| formula | case | theory | remark | result |
|---|---|---|---|---|
| α-cristobalite SiO2(101) with a single-silanol density of 4.9 nm⁻² | band of the bend of OH bonded to Si (mixed with the Si-O stretch of OH bonded to Si; motion of the slab's own bonds; 4 modes per cell) at the reacting site before the step O-H* + SiMe2(NMe2)2 → O-SiMe(NMe2)2* + CH4, A_cell = 1.6 nm² | DFT-PBEsol | not checked against measurements | infrared intensity I⊥ (per cell, field perpendicular to the surface plane) 85 km/mol |
| tetragonal PbTiO3(001) film (space group P4mm) between two short-circuited RuO2-terminated SrRuO3(001) electrodes | 17 cation planes thick, ending in PbO, cubic perovskite SrRuO3 strained to fit the film, abrupt single-domain model, with Ba in place of all the outermost cations at its top interface | RPBE on r2SCAN+rVV10 geometries | not checked against measurements; carriers spilled into the film in r2SCAN+rVV10, so barriers and fields reflect a pinned band edge, not the interface; sensitive to spin; a band edge is near the Fermi level in r2SCAN+rVV10, so carriers may spill into the film; such voltages were far off in lab checks, mostly with the wrong sign | built-in voltage Vbi (top minus bottom electron barrier, D = 0) -0.05 V |